* SiH3–ScSi(010) adsorption system (scandium/silicon surface termination, Miller indices in the c < a < b setting): optB88-vdW//rev-vdW-DF2 (remark: the same calculation in rev-vdW-DF2 missed its lab check) E_f (vs. SiH4(g), H2(g)) -1.01 eV
* otherwise H-terminated 4H-SiC(0001) with bilayer steps, reaction CH3* → CH2* + H* (decomposition of an adsorbed fragment; the group's H moves to a surface C atom that is two bonds from its site) at two neighbouring atoms of a step's edge (C-CH3 and bare C), A = 2.62 nm² per surface cell: rev-vdW-DF2//r2SCAN+rVV10 (remark: r2SCAN+rVV10 missed its lab check on barriers) barrier height 1.20 eV, backward reaction barrier 1.43 eV
* the reactant complex of the gas-phase protolysis MoO2Cl2 + HCOOH → MoO2(HCOO)Cl + HCl, singlet: ωB97M-V//ωB97X-D3(BJ) (remark: not checked against measurements) relative enthalpy ΔH at 298 K (isolated reactants taken as zero) -37.8 kJ/mol
* Hf in place of Al at the 180° domain wall on (21-30) in wurtzite AlN, an IDB* with a kink every 2½ cells, whose step moves those kinks, at +4% biaxial strain across the polar axis, charge +1, one defect per 83 Å² of wall: r2SCAN+rVV10 (remark: not checked against measurements; uncorrected for its images' field, which can attract the wall) defect–domain-wall binding energy (positive = attractive) 0.133 eV, energy difference between the two domains (absolute value) 0.000 eV
* non-crystalline InGaZnO4, Zn atom (bonded to 5 O at 1.93 to 2.25 Å), melt-quench model no. 5, without defects: r2SCAN with semicore states (remark: such values missed their lab check; a learned potential made the glass) ⁶⁷Zn quadrupolar coupling constant C_Q -13.4 MHz
* Mg-Hf co-doped wurtzite Al0.75Sc0.25N with 4.17% Mg and 4.17% Hf on the cation sites, 0 GPa, Al32Sc12Hf2Mg2N48 quasirandom supercell, single configuration: DFT-HSE06 (remark: the same calculation in r2SCAN+rVV10 missed its lab check) high-frequency relative permittivity ε_∞ perpendicular to c 4.70, optical dielectric constant along the c-axis 4.92
* W on S's site beside a vacancy of S across the layer in free-standing monolayer 2H-WS2: dielectric-dependent range-separated hybrid r2SCAN q at E_F = E_VBM + E_g/2 0.00 e, highest stable charge state 1 e, minimum stable charge state -1 e
* an adlayer of OH on Si-terminated TiSi(210) (axes b < c < a), 0.97 nm² cell: r2SCAN+rVV10//rev-vdW-DF2 (remark: not checked against measurements; at best metastable in rev-vdW-DF2; lies above a mixture of thinner and denser layers in rev-vdW-DF2) mean reaction energy per adsorbate for forming the adlayer from H2O(g) and H2(g), at 12.3 nm⁻² -0.90 eV
* the gas-phase reaction Ru(EtCp)2 + HF → Ru(EtCp)F + EtCpH: ωB97M-V//PBE0-D3(BJ) (remark: not checked against measurements; the saddle lies below the separated products; the barrier from the reactants' complex may be much higher) enthalpy of activation at 298 K (one step, relative to separated reactants) 174.9 kJ/mol, single-step activation free energy from separated reactants at 298 K and 1 bar 211 kJ/mol, single-step activation free energy from separated reactants at 500 K and 1 bar 238 kJ/mol, single-step activation free energy from separated reactants at 700 K and 1 bar 265 kJ/mol
* SiF3⁻ + F dissociation channel of electron attachment to an isolated SiF4 molecule: PBE0-D3(BJ)//ωB97X-D3(BJ) (remark: not checked against measurements) thermodynamic threshold energy at 0 K 4.45 eV
* RhSi (rhodium monosilicide) (space group Pnma): PBEsol + defect scattering theory (remark: not checked against measurements; this defect holds the excess only above a site fraction of about 7e-12 at 400 °C; only the initial slope, as a whole at.% may add far less) Δρ_0 per at.% excess Si, Si_Rh antisite-compensated, dilute limit 164 μΩ·cm
* Lu-doped layered hexagonal Al0.67Sc0.33N (16.7% of cation sites, layers held flat), 0 GPa, Al24Sc16Lu8N48 quasirandom supercell, single configuration: DFT (LDA) (remark: not checked against measurements) a-axis length 3.494 Å, unit-cell dimension along the c axis 4.370 Å